First-principles data

compound, space group, system, functional, result
orthorhombic Al3BP3Sb, Pmm2, -, PET-OMat-S (machine-learned potential), bulk elastic modulus 82 GPa
rhombohedral Li4NCl, R-3m, under biaxial strain of -1% in the (0001) plane, PBE0@PBE, calculated Eg 3.52 eV